According to LAK on r2SCAN geometries, an O atom (bonded to 1 In and 2 Ga at 1.86 to 2.18 Å) in amorphous In-Ga-Zn oxide (In:Ga:Zn = 4:2:3) (defect-free, quenched sample 3) (remark: such values missed their lab check; a learned potential made the glass) has a ¹⁷O quadrupolar coupling constant C_Q of 4.53 MHz.